Relaxed structures from a DFT study of Si3Ge (P-4m2) with N on 1.56% of the Ge sites (1.9×10²⁰ cm⁻³); ordered alloy, periodic array of neutral dopants, at the undoped r2SCAN lattice

They can include metastable forms, forms that only their symmetry keeps from distorting, and reference structures, such as a clean host or a free molecule. Many lattices were held, and may come from another functional.

A doped cell (63 Ge, 1 N and 192 Si atoms, net moment 1 μB), relaxed in r2SCAN on the undoped crystal's lattice:
256
Lattice="0 15.5421 10.9852 15.5421 0 -10.9852 0 15.5421 -10.9852" pbc="T T T"
Si 13.591 13.563 -19.191
Si 13.605 15.529 -17.902
Ge 11.644 11.647 -16.461
Ge 11.662 15.544 -16.49
Si 11.648 9.707 -15.063
Si 7.751 13.607 -15.066
Si 11.651 13.603 -15.077
Si 7.758 17.481 -15.068
Si 11.656 17.481 -15.084
Si 11.677 21.347 -15.11
Si 13.594 5.855 -13.745
Si 9.705 9.712 -13.724
Si 13.596 9.72 -13.726
Si 5.799 13.607 -13.718
Si 9.701 13.605 -13.731
Si 13.596 13.604 -13.733
Si 9.708 17.484 -13.736
Si 13.599 17.484 -13.738
Si 13.603 21.368 -13.744
Si 13.596 7.781 -12.385
Si 9.708 11.661 -12.387
Si 13.597 11.663 -12.386
Si 5.712 15.543 -12.374
Si 9.67 15.544 -12.385
Si 13.587 15.544 -12.389
Si 9.712 19.427 -12.393
Si 13.6 19.428 -12.394
Si 13.602 23.316 -12.394
Ge 11.668 3.886 -10.994
Ge 7.764 7.771 -10.98
Ge 11.652 7.772 -10.982
Ge 3.874 11.663 -10.981
Ge 7.766 11.66 -10.983
Ge 11.653 11.66 -10.984
Ge 7.701 15.545 -10.986
Ge 11.631 15.543 -10.988
Ge 3.702 15.553 -10.979
Ge 7.77 19.429 -10.986
Ge 11.656 19.427 -10.991
Ge 7.778 23.313 -10.98
Ge 11.657 23.315 -10.991
Ge 11.668 27.205 -10.981
Si 11.658 1.941 -9.587
Si 7.768 5.827 -9.578
Si 11.657 5.824 -9.586
Si 3.887 9.715 -9.584
Si 7.777 9.721 -9.575
Si 11.657 9.716 -9.58
Si 3.861 13.605 -9.579
Si 7.763 13.603 -9.579
Si 11.653 13.603 -9.581
Si 3.884 17.483 -9.587
Si 7.767 17.485 -9.582
Si 11.654 17.485 -9.585
Si 3.885 21.366 -9.586
Si 7.774 21.369 -9.578
Si 11.654 21.372 -9.589
Si 7.765 25.263 -9.575
Si 11.656 25.257 -9.584
Si 11.681 29.147 -9.579
Si 0 13.485 -9.478
Si 13.673 1.844 -8.384
Si 1.869 17.386 -8.384
Si 13.605 5.808 -8.251
Si 9.716 1.943 -8.241
Si 5.825 5.825 -8.234
Si 9.715 5.829 -8.239
Si 1.948 9.704 -8.235
Si 5.831 9.719 -8.238
Si 9.725 9.729 -8.222
Si 13.599 9.708 -8.238
Si 1.951 13.563 -8.206
Si 5.817 13.606 -8.243
Si 9.713 13.605 -8.234
Si 13.599 13.6 -8.239
Si 5.827 17.485 -8.241
Si 9.715 17.483 -8.237
Si 13.598 17.482 -8.242
Si 5.827 21.371 -8.239
Si 9.717 21.368 -8.234
Si 13.595 21.369 -8.246
Si 13.594 25.246 -8.235
Si 9.711 25.261 -8.238
Si 13.651 3.812 -6.985
Si 1.891 19.354 -6.985
Si 9.716 3.882 -6.898
Si 5.833 7.775 -6.897
Si 9.719 7.774 -6.894
Si 13.603 7.756 -6.902
Si 1.95 11.628 -6.869
Si 5.83 11.663 -6.894
Si 9.738 11.678 -6.865
Si 13.601 11.657 -6.892
Si 1.938 15.529 -6.917
Si 5.831 15.544 -6.895
Si 9.722 15.542 -6.886
Si 13.603 15.543 -6.893
Si 5.826 19.424 -6.898
Si 9.719 19.423 -6.887
Si 13.594 19.43 -6.904
Si 5.823 23.316 -6.894
Si 9.709 23.317 -6.897
Si 13.596 23.307 -6.895
Si 9.712 27.205 -6.894
Si 13.592 27.17 -6.869
Ge 7.767 0.002 -5.49
Ge 3.876 3.88 -5.481
Ge 7.771 3.881 -5.49
Ge 11.695 3.85 -5.547
Ge 0 7.779 -5.497
Ge 3.892 7.774 -5.495
Ge 7.776 7.774 -5.493
Ge 11.664 7.772 -5.495
Ge 0 11.649 -5.481
Ge 3.898 11.647 -5.475
Ge 7.778 11.666 -5.488
Ge 0 15.537 -5.507
Ge 3.88 15.544 -5.505
Ge 7.775 15.544 -5.49
Ge 11.669 15.544 -5.479
Ge 0 19.408 -5.519
Ge 3.848 19.392 -5.547
Ge 7.771 19.423 -5.49
Ge 11.667 19.422 -5.481
Ge 3.878 23.314 -5.495
Ge 7.766 23.316 -5.493
Ge 11.65 23.316 -5.495
Ge 7.764 27.209 -5.488
Ge 11.692 11.694 -5.444
Si 3.865 1.935 -4.071
Si 0 5.84 -4.097
Si 3.893 5.834 -4.094
Si 7.775 5.828 -4.093
Si 0 9.712 -4.081
Si 3.894 9.707 -4.078
Si 7.776 9.718 -4.09
Si 11.666 9.718 -4.085
Si 0 13.602 -4.092
Si 3.891 13.603 -4.092
Si 7.791 13.607 -4.081
Si 0 17.477 -4.1
Si 3.886 17.481 -4.099
Si 7.784 17.481 -4.083
Si 11.677 17.477 -4.071
Si 3.865 21.347 -4.125
Si 0 21.358 -4.11
Si 7.767 21.37 -4.093
Si 11.649 21.376 -4.094
Si 0 25.256 -4.093
Si 3.876 25.261 -4.085
Si 7.766 25.26 -4.09
Si 11.726 13.651 -4.009
Si 3.816 29.193 -4.009
Si 9.729 5.818 -2.766
Si 1.948 5.855 -2.76
Si 1.944 17.484 -2.752
Si 5.834 17.484 -2.751
Si 1.939 21.368 -2.759
Si 5.813 21.36 -2.766
Si 5.809 1.939 -2.737
Si 1.908 1.964 -2.735
Si 5.833 5.829 -2.746
Si 1.946 9.72 -2.741
Si 5.837 9.712 -2.739
Si 9.72 9.717 -2.746
Si 13.606 9.728 -2.742
Si 1.946 13.604 -2.748
Si 5.841 13.605 -2.746
Si 9.743 13.607 -2.733
Si 9.734 17.481 -2.737
Si 13.634 17.507 -2.735
Si 9.709 21.371 -2.746
Si 1.936 25.271 -2.742
Si 5.823 25.259 -2.746
Si 13.705 13.689 -2.632
Si 1.939 3.92 -1.426
Si 5.824 3.887 -1.401
Si 1.946 7.781 -1.4
Si 5.835 7.769 -1.397
Si 9.719 7.766 -1.413
Si 1.945 11.663 -1.401
Si 5.834 11.661 -1.402
Si 9.725 11.659 -1.397
Si 13.616 11.675 -1.39
Si 1.955 15.544 -1.403
Si 5.872 15.544 -1.4
Si 9.83 15.543 -1.389
Si 1.942 19.428 -1.409
Si 5.83 19.427 -1.408
Si 9.718 19.429 -1.401
Si 13.603 19.462 -1.426
Si 1.94 23.316 -1.409
Si 5.823 23.308 -1.413
Si 9.707 23.311 -1.397
Si 1.926 27.217 -1.39
Si 5.817 27.201 -1.397
Si 13.964 15.686 -1.248
Ge 0 3.86 -0.03
Ge 3.875 3.886 -0.009
Ge 0 7.752 -0.002
Ge 3.89 7.772 0.003
Ge 0 11.65 0
Ge 3.889 11.66 0.001
Ge 7.777 11.66 0.002
Ge 0 15.537 -0.004
Ge 3.911 15.543 -0.003
Ge 7.841 15.545 0
Ge 11.84 15.553 0.007
Ge 0 19.42 -0.004
Ge 3.886 19.427 -0.006
Ge 7.772 19.429 -0.001
Ge 0 23.301 -0.003
Ge 3.885 23.315 -0.006
Ge 0 27.176 0.02
Si 0 1.697 1.028
Si 0 5.797 1.393
Si 0 9.702 1.402
Si 3.886 9.716 1.405
Si 0 13.596 1.402
Si 3.889 13.603 1.404
Si 7.78 13.603 1.406
Si 0 17.479 1.4
Si 3.888 17.485 1.4
Si 7.775 17.485 1.404
Si 0 21.361 1.401
Si 3.888 21.372 1.396
Si 0 25.234 1.418
Si 1.937 5.808 2.735
Si 1.943 9.708 2.748
Si 1.943 13.6 2.747
Si 9.725 13.606 2.742
Si 1.944 17.482 2.743
Si 5.827 17.483 2.749
Si 1.947 21.369 2.74
Si 5.817 9.729 2.764
Si 5.829 13.605 2.751
Si 1.939 7.756 4.083
Si 1.941 11.657 4.093
Si 5.804 11.678 4.12
Si 1.939 15.543 4.093
Si 5.82 15.542 4.1
Si 9.712 15.544 4.09
Si 1.948 19.43 4.081
Si 5.824 19.423 4.098
Si 1.947 23.307 4.091
Ge 0 7.768 5.488
Ge 0 11.659 5.493
Ge 3.85 11.694 5.541
Ge 3.874 15.544 5.506
Ge 0 15.556 5.5
Ge 0 19.451 5.469
Si 0 13.603 6.895
Si 0 17.523 6.874
Si 1.837 13.689 8.353
Si 1.578 15.686 9.737
N 0 16.019 10.627

A doped cell (63 Ge, 1 N and 192 Si atoms), relaxed in r2SCAN on the undoped crystal's lattice:
256
Lattice="0 15.5421 10.9852 15.5421 0 -10.9852 0 15.5421 -10.9852" pbc="T T T"
Si 13.648 13.667 -19.306
Si 13.594 15.542 -17.886
Ge 11.68 11.68 -16.51
Ge 11.653 15.542 -16.479
Si 11.668 9.729 -15.094
Si 7.759 13.602 -15.069
Si 11.653 13.601 -15.077
Si 7.759 17.482 -15.069
Si 11.653 17.484 -15.077
Si 11.668 21.356 -15.094
Si 13.603 5.828 -13.732
Si 9.721 9.72 -13.742
Si 13.602 9.716 -13.737
Si 5.81 13.603 -13.722
Si 9.706 13.601 -13.731
Si 13.597 13.6 -13.733
Si 9.706 17.483 -13.731
Si 13.597 17.484 -13.733
Si 13.602 21.368 -13.737
Si 13.601 7.77 -12.39
Si 9.713 11.657 -12.389
Si 13.6 11.656 -12.389
Si 5.747 15.542 -12.38
Si 9.685 15.542 -12.385
Si 13.593 15.542 -12.388
Si 9.713 19.427 -12.389
Si 13.6 19.429 -12.389
Si 13.601 23.314 -12.39
Ge 11.662 3.881 -10.985
Ge 7.771 7.771 -10.985
Ge 11.657 7.77 -10.986
Ge 3.881 11.662 -10.985
Ge 7.77 11.657 -10.984
Ge 11.657 11.657 -10.985
Ge 3.764 15.542 -10.975
Ge 7.722 15.542 -10.984
Ge 11.641 15.542 -10.986
Ge 7.77 19.427 -10.984
Ge 11.657 19.428 -10.985
Ge 11.657 23.314 -10.986
Si 0 13.899 -9.786
Si 0 17.185 -9.786
Si 11.659 1.937 -9.58
Si 7.768 5.825 -9.578
Si 11.655 5.824 -9.585
Si 3.887 9.718 -9.585
Si 7.774 9.717 -9.578
Si 11.657 9.713 -9.582
Si 3.883 13.605 -9.58
Si 7.77 13.601 -9.58
Si 11.656 13.6 -9.581
Si 3.883 17.479 -9.58
Si 7.77 17.484 -9.58
Si 11.656 17.484 -9.581
Si 3.887 21.366 -9.585
Si 7.774 21.367 -9.578
Si 11.657 21.371 -9.582
Si 7.768 25.259 -9.578
Si 11.655 25.26 -9.585
Si 11.659 29.147 -9.58
Si 13.648 1.875 -8.321
Si 1.894 13.667 -8.321
Si 1.894 17.417 -8.321
Si 9.714 1.94 -8.238
Si 5.822 5.821 -8.229
Si 9.713 5.826 -8.237
Si 13.603 5.81 -8.248
Si 1.939 9.733 -8.248
Si 5.829 9.716 -8.237
Si 9.72 9.721 -8.229
Si 13.601 9.706 -8.24
Si 5.828 13.603 -8.238
Si 9.716 13.602 -8.233
Si 13.6 13.597 -8.237
Si 5.828 17.482 -8.238
Si 9.716 17.482 -8.233
Si 13.6 17.487 -8.237
Si 5.829 21.368 -8.237
Si 9.72 21.363 -8.229
Si 13.601 21.378 -8.24
Si 9.713 25.258 -8.237
Si 13.603 25.275 -8.248
Si 13.633 3.84 -6.951
Si 1.909 11.702 -6.951
Si 1.909 19.382 -6.951
Si 13.633 27.244 -6.951
Si 9.714 3.881 -6.896
Si 5.826 7.771 -6.894
Si 9.716 7.771 -6.894
Si 13.602 7.759 -6.902
Si 5.828 11.662 -6.896
Si 9.729 11.668 -6.877
Si 13.601 11.653 -6.893
Si 1.948 15.542 -6.901
Si 5.835 15.542 -6.892
Si 9.722 15.542 -6.886
Si 13.603 15.542 -6.892
Si 5.828 19.423 -6.896
Si 9.729 19.416 -6.877
Si 13.601 19.431 -6.893
Si 5.826 23.313 -6.894
Si 9.716 23.313 -6.894
Si 13.602 23.325 -6.902
Si 9.714 27.204 -6.896
Ge 7.764 0 -5.488
Ge 3.862 3.862 -5.46
Ge 7.768 3.88 -5.49
Ge 11.68 3.862 -5.525
Ge 0 7.778 -5.497
Ge 3.88 7.774 -5.495
Ge 7.771 7.771 -5.493
Ge 11.662 7.768 -5.495
Ge 0 11.668 -5.507
Ge 3.862 11.68 -5.525
Ge 7.774 11.662 -5.49
Ge 11.68 11.68 -5.46
Ge 0 15.542 -5.502
Ge 3.889 15.542 -5.494
Ge 7.778 15.542 -5.488
Ge 11.668 15.542 -5.478
Ge 0 19.416 -5.507
Ge 3.862 19.404 -5.525
Ge 7.774 19.423 -5.49
Ge 11.68 19.404 -5.46
Ge 3.88 23.31 -5.495
Ge 7.771 23.313 -5.493
Ge 11.662 23.316 -5.495
Ge 7.768 27.204 -5.49
Si 0 5.835 -4.094
Si 3.881 5.828 -4.09
Si 7.771 5.826 -4.091
Si 0 9.722 -4.099
Si 3.874 9.729 -4.108
Si 7.771 9.716 -4.091
Si 11.662 9.714 -4.09
Si 0 13.603 -4.093
Si 3.889 13.601 -4.092
Si 7.783 13.602 -4.083
Si 0 17.481 -4.093
Si 3.889 17.484 -4.092
Si 7.783 17.482 -4.083
Si 0 21.362 -4.099
Si 3.874 21.356 -4.108
Si 7.771 21.368 -4.091
Si 11.662 21.37 -4.09
Si 0 25.25 -4.094
Si 3.881 25.256 -4.09
Si 7.771 25.258 -4.091
Si 3.84 1.909 -4.034
Si 11.702 13.633 -4.034
Si 11.702 17.451 -4.034
Si 3.84 29.175 -4.034
Si 9.721 5.822 -2.756
Si 1.94 9.716 -2.752
Si 5.821 9.72 -2.756
Si 1.94 21.368 -2.752
Si 5.821 21.364 -2.756
Si 1.875 1.894 -2.664
Si 5.81 1.939 -2.737
Si 1.94 5.828 -2.747
Si 5.826 5.829 -2.748
Si 9.716 9.713 -2.748
Si 13.603 9.714 -2.747
Si 1.945 13.6 -2.748
Si 5.836 13.601 -2.745
Si 9.733 13.603 -2.737
Si 13.667 13.648 -2.664
Si 13.667 17.436 -2.664
Si 1.945 17.484 -2.748
Si 5.836 17.483 -2.745
Si 9.733 17.481 -2.737
Si 9.716 21.371 -2.748
Si 1.94 25.256 -2.747
Si 5.826 25.255 -2.748
Si 1.937 3.883 -1.405
Si 5.824 3.887 -1.4
Si 1.942 7.77 -1.405
Si 5.825 7.774 -1.407
Si 9.717 7.768 -1.407
Si 1.942 11.656 -1.404
Si 5.829 11.657 -1.404
Si 9.718 11.655 -1.4
Si 13.605 11.659 -1.405
Si 1.949 15.542 -1.403
Si 5.857 15.542 -1.4
Si 9.795 15.542 -1.395
Si 1.942 19.429 -1.404
Si 5.829 19.427 -1.404
Si 9.718 19.429 -1.4
Si 13.605 19.425 -1.405
Si 1.942 23.314 -1.405
Si 5.825 23.31 -1.407
Si 9.717 23.316 -1.407
Si 1.937 27.202 -1.405
Si 5.824 27.198 -1.4
Si 13.899 15.542 -1.199
N 0 0 0
Ge 0 3.764 -0.01
Ge 3.881 3.881 0
Ge 0 7.722 -0.001
Ge 3.885 7.77 -0.001
Ge 7.771 7.771 0
Ge 0 11.641 0.001
Ge 3.885 11.657 0
Ge 7.772 11.657 0.001
Ge 11.662 11.662 0
Ge 0 15.542 0
Ge 3.901 15.542 -0.001
Ge 7.82 15.542 0.001
Ge 11.778 15.542 0.01
Ge 0 19.443 0.001
Ge 3.885 19.428 0
Ge 7.772 19.427 0.001
Ge 3.885 23.314 -0.001
Ge 0 23.362 -0.001
Ge 0 27.32 -0.01
Si 0 5.747 1.395
Si 0 9.685 1.4
Si 3.885 9.713 1.404
Si 0 13.593 1.403
Si 3.886 13.6 1.404
Si 7.772 13.601 1.405
Si 0 17.491 1.403
Si 3.886 17.484 1.404
Si 7.772 17.484 1.405
Si 0 21.399 1.4
Si 3.885 21.371 1.404
Si 0 25.337 1.395
Si 1.939 5.81 2.737
Si 1.941 9.706 2.745
Si 1.942 13.597 2.748
Si 9.714 13.603 2.747
Si 1.942 17.487 2.748
Si 1.941 21.378 2.745
Si 5.822 9.721 2.756
Si 5.826 13.602 2.752
Si 5.826 17.482 2.752
Si 1.94 7.759 4.083
Si 1.941 11.653 4.092
Si 5.814 11.668 4.108
Si 1.939 15.542 4.093
Si 5.82 15.542 4.099
Si 9.708 15.542 4.094
Si 1.941 19.431 4.092
Si 5.814 19.416 4.108
Si 1.94 23.325 4.083
Ge 0 7.764 5.488
Ge 0 11.653 5.494
Ge 3.862 11.68 5.525
Ge 0 15.542 5.502
Ge 3.874 15.542 5.507
Ge 0 19.431 5.494
Si 0 13.594 6.901
Si 0 17.491 6.901
Si 1.875 13.648 8.321
Si 1.643 15.542 9.786
